Relaxed structures from a DFT study of the aqueous cleavage of the Si-N bond of SiF3-N(SiH3)2 (a cluster model of silicon nitride) by HF; 1 further explicit water

They can include metastable forms and fragments. Learned potentials proposed many of the starting structures.

The reactants' complex (4 F, 9 H, 1 N, 1 O and 3 Si atoms, singlet), relaxed in B3LYP-D4 in a continuum of water:
18
pbc="F F F"
F 2.237 1.252 1.395
Si 1.891 0.23 0.231
F 1.969 1.034 -1.141
F 3.144 -0.759 0.14
N 0.472 -0.629 0.482
Si -0.741 -0.262 1.718
Si 0.112 -2.042 -0.527
F -0.206 2.437 0.208
O -1.288 1.497 -1.799
H -1.954 0.321 1.105
H -1.112 -1.56 2.334
H -0.166 0.642 2.733
H 0.42 -3.293 0.202
H -1.331 -2.004 -0.858
H 0.94 -1.945 -1.75
H -0.662 2.088 -0.6
H -1.769 2.154 -2.328
H -1.956 0.838 -1.545

The products' complex (4 F, 9 H, 1 N, 1 O and 3 Si atoms, singlet), relaxed in B3LYP-D4 in a continuum of water:
18
pbc="F F F"
F 0.418 -2.045 3.292
Si 0.805 -0.844 2.17
F 1.187 0.363 1.045
F 2.237 -1.571 1.871
N -0.863 0.276 -1.031
Si 0.251 -0.526 -2.25
Si -0.533 2.036 -0.606
F 0.793 0.278 3.359
O -0.553 -1.182 1.259
H -0.339 -1.848 -2.528
H 0.252 0.36 -3.43
H 1.569 -0.605 -1.601
H -0.94 2.236 0.793
H -1.386 2.795 -1.543
H 0.894 2.281 -0.874
H -1.128 -1.893 1.578
H -0.826 -0.303 -0.143
H -1.838 0.192 -1.36

An intermediate (4 F, 9 H, 1 N, 1 O and 3 Si atoms, singlet), relaxed in B3LYP-D4 in a continuum of water:
18
pbc="F F F"
F -0.611 2.268 0.18
Si 0.687 1.286 0.044
F 1.165 2.078 -1.361
F 2.025 1.787 0.826
N 0.595 -0.264 -0.713
Si 0.375 -1.723 0.235
Si 0.751 -0.354 -2.459
F 0.173 0.575 1.601
O -2.113 0.557 2.544
H 1.39 -1.848 1.307
H 0.542 -2.878 -0.679
H -0.979 -1.816 0.836
H -0.219 0.53 -3.148
H 0.445 -1.749 -2.859
H 2.121 -0.041 -2.933
H -1.165 0.584 2.133
H -2.542 -0.282 2.276
H -2.641 1.291 2.17

An intermediate (4 F, 9 H, 1 N, 1 O and 3 Si atoms, singlet), relaxed in B3LYP-D4 in a continuum of water:
18
pbc="F F F"
F 0.922 -1.481 1.414
Si 0.33 -1.393 -0.137
F -1.202 -1.925 0.251
F 1.716 -0.699 -0.767
N -0.333 0.443 0.224
Si -0.668 0.749 1.989
Si 0.646 1.776 -0.538
F 0.827 -2.92 -0.568
O -0.397 -1.143 -1.921
H -1.544 1.942 2.026
H 0.623 1.052 2.633
H -1.359 -0.406 2.583
H -0.117 3.018 -0.277
H 1.948 1.844 0.147
H 0.745 1.545 -1.989
H 0.243 -1.137 -2.656
H -1.125 -1.739 -2.174
H -1.254 0.473 -0.239

An intermediate (4 F, 9 H, 1 N, 1 O and 3 Si atoms, singlet), relaxed in B3LYP-D4 in a continuum of water:
18
pbc="F F F"
F 2.601 -1.277 1.968
Si 1.33 -0.657 1.112
F 2.219 0.597 0.588
F 0.423 -0.515 2.453
N -0.176 0.087 0.116
Si -1.77 -0.699 0.492
Si -0.277 1.904 0.147
F 1.215 -1.982 0.188
O 0.332 -0.348 -2.632
H -2.374 0.063 1.603
H -1.526 -2.105 0.863
H -2.591 -0.597 -0.731
H -1.678 2.247 -0.184
H 0.057 2.351 1.512
H 0.646 2.431 -0.872
H 0.035 -0.143 -0.89
H 1.233 -0.069 -2.857
H 0.301 -1.287 -2.876
